First-principles data

Task: estimate the r²SCAN result for Bi3Ga5O12 (#230).
Answer: shear modulus μ 72 GPa and E-modulus 188 GPa

Q: What does r²SCAN+rVV10 give for a (10-10)-oriented surface of ZnGaIO6 (#150) (remark: about 1.3 eV less on a face of like energy; a learned potential puts a cut that couldn't be used 0.24 J/m² lower)?
A: The χ (semilocal DFT) is 7.15 eV and the E_vac − E_VBM (semilocal DFT) is 8.92 eV.

Task: estimate the G0W0 with the Bethe-Salpeter equation (from r²SCAN) result for Cs2GeTeSe2 (#12) (remark: estimated for the indirect exciton, with the direct one at 1.84 eV).
Answer: calculated E_g^opt (G0W0+BSE) 1.76 eV

Task: estimate the r²SCAN+rVV10 result for BaInAsTe (#14).
Answer: calculated E_gap 0.61 eV

Q: What does r²SCAN+U+rVV10 give for CoCr3Cl12 (#3)?
A: The mean atomic volume is 21.8 Å³/atom.

Task: estimate the r²SCAN, against HSE06's band edges result for Mg on Sc's site in BiScO4 (P2/c).
Answer: donor CTL below the CB minimum 1.52 eV, acceptor ionisation energy (E_A − E_V) 1.06 eV and depth ΔE of the deepest defect level from the closer of E_c and E_v 1.06 eV

Task: estimate the r²SCAN+rVV10 result for MgAl4As4Te (#29).
Answer: mean atomic volume 24.4 Å³/atom

Q: What does r²SCAN+rVV10 give for a (21-2)-oriented surface of BaSrC3 (#11) (remark: may be polar)?
A: The surface formation energy is 0.90 J/m².

Q: What does GGA-PBEsol give for CsBa6TiRu4O18 (#164)?
A: The mean atomic volume is 15.2 Å³/atom.

Q: What does r²SCAN give for Ti7Pt2C6 (#164)?
A: The D_calc is 7.78 g cm⁻³, the atomisation energy per atom is 6.92 eV atom⁻¹ and the electronic density of states at the Fermi level N(E_F) is 0.32 per eV per atom.

Task: estimate the r²SCAN+rVV10 result for W4NiSi8P16 (#160).
Answer: D_calc 4.81 g cm⁻³, formation energy with respect to competing phases 53 meV per atom and atomisation energy per atom 4.88 eV atom⁻¹

Task: estimate the r²SCAN result for Zn2P3N6 (#217).
Answer: calculated E_gap 3.14 eV

Q: What does r²SCAN give for Al2VO4 (P4122)?
A: The calculated minimum direct energy gap is 1.94 eV.

Q: What does HSE give for NaInSi2P4 (#82)?
A: The total magnetic moment per atom is 0.00 Bohr magnetons per atom.

Task: estimate the r²SCAN+rVV10 result for Sr3SnI2 (Immm).
Answer: shear modulus μ 14 GPa and E-modulus 34 GPa

Q: What does r²SCAN give for NaGaSe2 (#140)?
A: The calculated minimum direct energy gap is 2.22 eV and the calculated SOC-corrected band gap is 2.08 eV.